Sr2Zn6Ge3 [P-62m] was studied in r2SCAN, where its intraband plasma frequency equals 2.94 eV, its √⟨v_F²⟩ equals 5.94 ×10⁵ m/s, its λ × ρ_0 equals 35.1 ×10⁻¹⁶ Ω m², its smallest intraband plasma frequency equals 2.01 eV, its maximum Drude plasma frequency equals 4.23 eV and its product of resistivity and electron mean free path along the most favourable axis equals 17.5 ×10⁻¹⁶ Ω m². Sc6Rh5Si [Cmmm] was studied in r2SCAN, where its intraband plasma frequency equals 3.81 eV, its √⟨v_F²⟩ equals 5.13 ×10⁵ m/s, its λ × ρ_0 equals 18.4 ×10⁻¹⁶ Ω m², its smallest intraband plasma frequency equals 3.56 eV, its maximum Drude plasma frequency equals 4.00 eV and its product of resistivity and electron mean free path along the most favourable axis equals 17.1 ×10⁻¹⁶ Ω m². the sodium manganese osmium oxide Na2MnOsO6 [I4/m] was studied in r²SCAN+U, where its intraband plasma frequency equals 2.94 eV, its √⟨v_F²⟩ equals 3.82 ×10⁵ m/s, its λ × ρ_0 equals 23.0 ×10⁻¹⁶ Ω m², its smallest intraband plasma frequency equals 2.39 eV, its maximum Drude plasma frequency equals 3.17 eV and its product of resistivity and electron mean free path along the most favourable axis equals 20.6 ×10⁻¹⁶ Ω m². Sc6MoBi2 intermetallic [P-62m] was studied in r2SCAN, where its intraband plasma frequency equals 1.04 eV, its √⟨v_F²⟩ equals 1.75 ×10⁵ m/s, its λ × ρ_0 equals 85.6 ×10⁻¹⁶ Ω m², its smallest intraband plasma frequency equals 0.78 eV, its maximum Drude plasma frequency equals 1.15 eV and its product of resistivity and electron mean free path along the most favourable axis equals 70.6 ×10⁻¹⁶ Ω m².